First-principles data

HfSiO4 (I41/amd), Ni on Hf's site, charge -1, spin 3/2, about Cs symmetry, nucleus: Hf with 8 O at 2.10 to 2.29 Å, 3.5 Å from the atom with the most spin, mean of 2 alike | HSE06 (remark: hardly checked against measurements for such a metal; the isotropic part lacks core polarization) | principal ¹⁷⁷Hf hyperfine value (smallest in size): -2.31 MHz | principal ¹⁷⁷Hf hyperfine value (middle in size): -2.68 MHz | principal ¹⁷⁷Hf hyperfine value (largest in size): -2.83 MHz
monoclinic hafnium(IV) oxide (No. 14), Nb–vacancy complex (Nb_Hf–V_O), charge -1, spin 1, on the O site with 4 Hf at a mean 2.20 Å, about C1 symmetry, nucleus: Hf with 6 O at 2.07 to 2.20 Å, 3.27 Å from the atom with the most spin | HSE06 (remark: hardly checked against measurements for such a metal; the isotropic part lacks core polarization) | principal ¹⁷⁷Hf hyperfine value (smallest in size): -8.03 MHz | principal ¹⁷⁷Hf hyperfine value (middle in size): -10.4 MHz | principal ¹⁷⁷Hf hyperfine value (largest in size): -12.6 MHz
ordered Hf0.5Zr0.5O2 (No. 7), Al–W complex (Al_Hf–W_Hf), polar orthorhombic phase, Hf and Zr in alternate (001) planes, charge -1, spin 1, about C1 symmetry, nucleus: Hf with 7 O at 2.05 to 2.26 Å, 3.54 Å from the atom with the most spin | HSE06 (remark: hardly checked against measurements for such a metal; the isotropic part lacks core polarization) | principal ¹⁷⁷Hf hyperfine value (smallest in size): 3.43 MHz | principal ¹⁷⁷Hf hyperfine value (middle in size): 3.62 MHz | principal ¹⁷⁷Hf hyperfine value (largest in size): 4.26 MHz